Compound  System  Method  Remark  Result
Langmuir-Hinshelwood step hfac* + NH3* → Hhfac* + NH2* on Rh(100)  Hhfac: hexafluoroacetylacetone (enol), hfac: hexafluoroacetylacetonate  rev-vdW-DF2  -  N-H distance in the transition state (breaking bond) 1.70 Å; O-H distance in the transition state (forming bond) 1.04 Å; magnitude of the transition state's imaginary frequency (rigid slab) 249 cm-1; net Bader charge on the adsorbate in the transition state -1.00 e; zero-point correction to the forward barrier -0.07 eV
formation of NH2NH* and H* from N2H4* on the Mo(321) slab with Cp preadsorbed at a surface density of 2.4 nm⁻²  slab area 1.67 × 10⁻¹⁴ cm² per cell  rev-vdW-DF2  the layer has a lower arrangement that the search missed  N-H distance in the transition state (breaking bond) 1.34 Å; magnitude of the transition state's imaginary frequency (rigid slab) 1201 cm-1; net Bader charge on the adsorbate in the transition state -0.40 e; zero-point correction to the forward barrier -0.18 eV
NH2* + O* → NH* + OH* on Al-terminated NiAl(100)  -  rev-vdW-DF2  -  N-H distance in the transition state (breaking bond) 1.42 Å; H-O distance in the transition state (forming bond) 1.16 Å; magnitude of the transition state's imaginary frequency (rigid slab) 1115 cm-1; net Bader charge on the adsorbate in the transition state -2.47 e; zero-point correction to the forward barrier -0.14 eV